Computed values

Q: What does r²SCAN+U+rVV10 give for Mo(SO4)2 [P-1]?
A: The mean electron effective mass is 7.90 m_e.

Task: estimate the r²SCAN+rVV10 result for C2H6MgO6 [Pbca].
Answer: formation energy -1.3 eV/atom

Q: What does DFT (r2SCAN) give for BaIr2In2 [I4/mmm]?
A: The plasma frequency is 4.16 eV, the rms Fermi velocity is 5.87 ×10⁵ m/s, the resistivity times mean free path is 17.5 ×10⁻¹⁶ Ω m², the lowest plasma frequency is 3.66 eV, the highest plasma frequency is 5.01 eV and the resistivity times mean free path along best axis is 12.5 ×10⁻¹⁶ Ω m².

Q: What does DFT (r2SCAN) give for BaAg2ZnF8 [P-1]?
A: The elastic constant (C45) is -4.6 GPa, the elastic constant (C46) is -3.1 GPa and the elastic constant (C56) is -3.9 GPa.